PBEsol ΔSCF on r2SCAN+rVV10 geometries gives a C atom (in C5H7CuO2; bonded to O and 2 C; one of 2 alike) of the adsorbed product of the step O-H* + Cu(acac)2 → O-Cu(acac)* + Hacac on α-cristobalite SiO2(101) with 4.9 single silanols per nm² (coverage 0.61 per nm²) (remark: its lab check passed, but had no case like this; the product may have lower forms) a C 1s core ionization energy (relative to the vacuum level of the surface with no adsorbate, calibrated using one experimental peak) of 292.82 eV.

LAK on r2SCAN geometries gives a Ga atom (bonded to 4 O; to 5 O without the defect; 2.10 Å from the defect) at an O vacancy (charge +2; the missing O was bonded to 1 Ga and 3 Zn; nearest metals Ga at 2.1 Å, Zn at 2.7 Å, Zn at 2.8 Å, Zn at 2.9 Å and Ga at 3.2 Å) in non-crystalline Ga-Zn oxide of metal composition Ga:Zn = 1:1 (remark: such values missed their lab check; a learned potential made the glass; includes a lasting rearrangement of the glass) a ⁷¹Ga quadrupolar coupling constant C_Q of 22.5 MHz.

rev-vdW-DF2 predicts that bulkward diffusion of Cl at C54-phase TiSi$_2$(131) (Si/Ti termination) (axes a < b < c, 1.4 Cl atoms/nm², from its most stable site on the surface to that 2.15 to 4.3 Å deep) (remark: not checked against measurements; the saddle leads to a state with a displaced host atom) has an overall classical barrier height (ZPE excluded) of 6.42 eV.

transition-state theory with Eckart tunneling on PBE0-D3(BJ)//ωB97X-D3(BJ) gives the gas-phase addition W((CH3)3CN)2(N(CH3)2)2 + HCl → W((CH3)3CNH)((CH3)3CN)(N(CH3)2)2Cl (remark: not checked against measurements; overstated, as the saddle lies below the reactants; may be far slower at low pressure) a log10 of the bimolecular rate constant in cm³/(molecule·s) at 100 °C (high-pressure limit) of -9.4, a log10 of the bimolecular rate constant in cm³/(molecule·s) at 200 °C (high-pressure limit) of -9.7, a log10 of the bimolecular rate constant in cm³/(molecule·s) at 300 °C (high-pressure limit) of -10.2 and a log10 of the bimolecular rate constant in cm³/(molecule·s) at 400 °C (high-pressure limit) of -10.6.

LAK on r2SCAN geometries predicts that crystalline GaP (F-43m) containing 6.25 Be_Ga impurities per hundred Ga sites (1.5×10²¹ cm⁻³) (neutral dopants on a regular lattice, r2SCAN cell of the dopant-free crystal, SOC off) (remark: not checked against measurements) has an rms hole–impurity matrix element times supercell volume at momentum transfer 0.81 Å⁻¹, 0.29 eV from the band edge of 20 eV Å³.

rev-vdW-DF2 with HSE06 band edges predicts that substitutional Pb on the Zn site (Pb$_{\mathrm{Zn}}$) in ordered Mg$_{0.125}$Zn$_{0.875}$Se (F-43m) (ordered alloy, 4b site with 4 Se nearest neighbors at an average distance of 2.47 Å, chemical potentials set to those of the pure elements) (remark: not checked against measurements) has a defect formation energy at mid-gap of 1.70 eV and a favored charge state for the Fermi level at the gap center of 0.00 e.

PBE0-D3(BJ)//ωB97X-D3(BJ) gives the gas-phase ion-pair formation e⁻ + GaMe2(hmds) → GaMe(hmds)⁺ + CH3⁻ + e⁻ (hmds: bis(trimethylsilyl)amido) (remark: not checked against measurements) a thermodynamic threshold (T = 0 K) of 8.63 eV.

DFT (r2SCAN) gives an O atom (bonded to 2 Ga at 1.84 Å) in a-In–Ga–Zn–O with cation ratio In:Ga:Zn = 2:3:1 (pristine structure from quench run 7) (remark: such values missed their lab check; a learned potential made the glass) a C_Q(¹⁷O) of 4.97 MHz and a quadrupole asymmetry parameter η of 0.68.

ωB97M-V/C-PCM//B3LYP-D4 predicts that Ga–N bond cleavage in Ga(OH)F(H$_2$O)-NHGa(OH)$_2$(H$_2$O) (a cluster model of GaN) by HF$_2$⁻ in aqueous solution (3 additional explicit water molecules, 1 M etchant, pathway in which the metal first binds the incoming group) (remark: this method missed its lab check; includes the metal's uptake of water; the metal may hold too few waters; forms with a further bridge, which can be much lower, were left out) has a Gibbs free energy of the product complex relative to the separated reactants at 25 °C of -54.2 kJ mol⁻¹.

PBEsol ΔSCF on r2SCAN+rVV10 geometries predicts that an N atom (in a molecule with no bond to the surface; bonded to C and Ta) of intact adsorbed Ta(NtBu)(NEt2)3 on (0001)-oriented β-Si$_3$N$_4$ with surface concentrations of 6.0 × 10¹⁴ NH$_2$/cm² and 6.0 × 10¹⁴ NH/cm² (coverage 0.67 × 10¹⁴ cm⁻²) (remark: its lab check passed, but had no case like this) has a N 1s core ionization energy (relative to the vacuum level of the surface with no adsorbate, calibrated using one experimental peak) of 401.06 eV and a N 1s BE shift from the substrate signal of 0.51 eV.

PBEsol + Landauer transport gives the C40 VSi2(0001) / 4 atomic planes of hcp Ru(0001) / C40 VSi2(0001) junction (lowest layer listed first, matched at 1:3:1 surface cells, strain within 2.2%, close-packed rows parallel) (remark: the same calculation in r2SCAN missed its lab check on sharp joins of pure metals; an idealized interface) a resistance-area product of 3.99 fΩ m².

DFT (r2SCAN) predicts that Ca-substituted polar orthorhombic Hf$_{0.25}$Zr$_{0.75}$O$_2$ with Ca on 3.12% of cation sites and 1.56% of the O sites vacant to compensate it (σ = 0, one Zr$_{24}$Hf$_7$CaO$_{63}$ SQS supercell, coherent polarization reversal with polar/spacer layer exchange) (remark: the same calculation in r2SCAN+rVV10 missed its lab check; real films switch at far lower fields) has an E$_c$ (intrinsic, max. path slope, forward) of 9.5 MV/cm and an E$_c$ (intrinsic, max. path slope, backward) of 8.7 MV/cm.